Q: What does SevenNet-l3i5 (machine-learned potential) give for ordered Sn0.5Si0.5O2 in Cmmm (-3% biaxial strain in the (001) plane)?
A: The strain energy is 19.20 meV atom⁻¹ and the average in-plane stress (tensile positive) is -9.778 GPa.

Task: estimate the PET-OMat-S (machine-learned potential) result for VTiNb2S8 in Cm (+1% biaxial strain in the (001) plane).
Answer: strain energy 1.144 meV atom⁻¹ and average in-plane stress (tensile positive) 0.598 GPa

Q: What does PET-OMat-S (machine-learned potential) give for MgZnO2 in R-3m (-1.6% uniaxial strain along [1-100])?
A: The strain energy is 1.795 meV atom⁻¹ and the axial stress under uniaxial loading (tensile positive) is -3.640 GPa.

Task: estimate the DFT (r2SCAN) result for WMgSr2O6 in Fm-3m (+3.6% biaxial strain in the (001) plane, other dimensions held).
Answer: strain energy 29.84 meV atom⁻¹ and average in-plane stress (tensile positive) 10.01 GPa

Task: estimate the SevenNet-l3i5+D3(BJ) (machine-learned potential) result for BaSrHf2O6 in Pmm2 (+3% biaxial strain in the (100) plane, other dimensions held).
Answer: strain energy 29.85 meV atom⁻¹ and average in-plane stress (tensile positive) 9.979 GPa

Q: What does CHGNet 0.3.0 (machine-learned potential) give for PtPdZrHfSi2 in Pmc2_1 (+1.6% biaxial strain in the (010) plane, other dimensions held)?
A: The strain energy is 7.578 meV atom⁻¹ and the average in-plane stress (tensile positive) is 4.425 GPa.

Q: What does PET-OMat-S (machine-learned potential) give for Hf4CN3 in R-3m (+1% uniaxial strain along [0001])?
A: The strain energy is 1.243 meV atom⁻¹ and the axial stress under uniaxial loading (tensile positive) is 3.311 GPa.

Task: estimate the PET-OMat-S (machine-learned potential) result for Ta2O5 in Pmm2 (+2% biaxial strain in the (001) plane, other dimensions held).
Answer: strain energy 14.12 meV atom⁻¹ and average in-plane stress (tensile positive) 8.835 GPa

Task: estimate the PET-OMat-S (machine-learned potential) result for rocksalt TiN (-2% uniaxial strain along [001]).
Answer: strain energy 6.095 meV atom⁻¹ and axial stress under uniaxial loading (tensile positive) -10.50 GPa

Q: What does PET-OMAD-S+D3(BJ) (machine-learned potential) give for GaLiS2 in P-3m1 (+1.5% biaxial strain in the (0001) plane)?
A: The strain energy is 4.002 meV atom⁻¹ and the average in-plane stress (tensile positive) is 2.663 GPa.

Task: estimate the rev-vdW-DF2 result for NaCl-type BaSe (+0.8% biaxial strain in the (001) plane).
Answer: strain energy 1.409 meV atom⁻¹ and average in-plane stress (tensile positive) 0.757 GPa

Task: estimate the MACE-MPA-0 (machine-learned potential) result for YGaAl4N6 in Cm (+3% biaxial strain in the (100) plane).
Answer: strain energy 18.35 meV atom⁻¹ and average in-plane stress (tensile positive) 7.822 GPa

Q: What does DFT (PBEsol) give for FeCo in Cmm2 (+1.5% biaxial strain in the (010) plane) (remark: doubtful)?
A: The strain energy is 5.793 meV atom⁻¹.

Task: estimate the GFN1-xTB (tight binding) result for Al2Ga2InP5 in R3m (-3% biaxial strain in the (11-20) plane).
Answer: strain energy 18.21 meV atom⁻¹ and average in-plane stress (tensile positive) -4.362 GPa

Q: What does PW91 give for MgScGaSnN4 in Pm (+1.2% biaxial strain in the (100) plane)?
A: The strain energy is 2.900 meV atom⁻¹ and the average in-plane stress (tensile positive) is 2.608 GPa.

Q: What does GFN1-xTB (tight binding) give for ordered In0.5Ga0.5N in P-4m2 (+5.4% shear strain between [110] and [001])?
A: The strain energy is 6.798 meV atom⁻¹ and the shearing stress is 2.719 GPa.

Q: What does LAK give for InMg6LiO8 in P4/mmm (+1.5% biaxial strain in the (110) plane, other dimensions held) (remark: doubtful: it includes the strain energy of another functional's geometry)?
A: The strain energy is 11.00 meV atom⁻¹.

Q: What does PET-OMat-S (machine-learned potential) give for high tridymite (SiO2) (+1.5% shear strain between [1-100] and [11-20])?
A: The strain energy is 0.619 meV atom⁻¹ and the shearing stress is 0.761 GPa.

Task: estimate the PET-OMat-S (machine-learned potential) result for SiGe11 in P3m1 (-0.75% uniaxial strain along [11-20]).
Answer: strain energy 0.506 meV atom⁻¹ and axial stress under uniaxial loading (tensile positive) -0.881 GPa

Task: estimate the SevenNet-0 (machine-learned potential) result for Ta2LiKO6 in C2 (-1% biaxial strain in the (010) plane).
Answer: strain energy 1.183 meV atom⁻¹ and average in-plane stress (tensile positive) -1.365 GPa

Task: estimate the bond-order (force field) result for zincblende ZnTe (-1% biaxial strain in the (001) plane).
Answer: strain energy 1.207 meV atom⁻¹ and average in-plane stress (tensile positive) -0.710 GPa

Task: estimate the PET-OMAD-S (machine-learned potential) result for NiPtSi2 in Pmc2_1 (-2.4% uniaxial strain along [010]).
Answer: strain energy 3.761 meV atom⁻¹ and axial stress under uniaxial loading (tensile positive) -3.852 GPa

Q: What does PET-OMat-S (machine-learned potential) give for NiNd2O4 in I4/mmm (-1% biaxial strain in the (110) plane)?
A: The strain energy is 2.580 meV atom⁻¹ and the average in-plane stress (tensile positive) is -3.040 GPa.

Task: estimate the PBE+D3(BJ) result for sphalerite (ZnS) (-1% uniaxial strain along [110]).
Answer: strain energy 0.580 meV atom⁻¹ and axial stress under uniaxial loading (tensile positive) -0.913 GPa